Simulation summary

PBE0-D3(BJ)//ωB97X-D3(BJ) gives the removal of one fluorine atom from an isolated WSF molecule to leave WS (remark: not checked against measurements; a ground state's spin is unsure) a D_0 of 6.13 eV.
CCSD(T)//ωB97X-D3(BJ) predicts that the gas-phase dissociation YEtCl2 → YEtCl + Cl (remark: not checked against measurements) has a D_0 of 5.54 eV.
CCSD(T)//ωB97X-D3(BJ) gives the gas-phase dissociation BCl(NEtMe) → B(NEtMe) + Cl (remark: not checked against measurements) a D_0 of 3.64 eV.
r2SCAN-D4//ωB97X-D3(BJ) gives the BF + NH$_2$ dissociation channel of the isolated BF(NH$_2$) molecule (remark: not checked against measurements) a D_0 of 3.64 eV.
ωB97M-V//ωB97X-D3(BJ) predicts that the BH$_2$ + AsH$_3$ dissociation channel of the isolated BH$_2$(AsH$_3$) molecule (remark: not checked against measurements; the neutral has a lower form) has a D_0 of 1.03 eV.
CCSD(T)//ωB97X-D3(BJ) gives the removal of one oxygen atom from an isolated MoOClI molecule to leave MoClI (remark: not checked against measurements; some of this molecule's thresholds have a large triples correction) a D_0 of 6.76 eV.
ωB97M-V//ωB97X-D3(BJ) gives the Ge(SiH$_3$) + SiH$_3$ dissociation channel of the isolated Ge(SiH$_3$)$_2$ molecule (remark: not checked against measurements) a D_0 of 2.50 eV.
r2SCAN-D4//ωB97X-D3(BJ) predicts that the gas-phase dissociation HfCl4(SMe2) → HfCl4 + Me2S (remark: not checked against measurements) has a D_0 of 0.76 eV.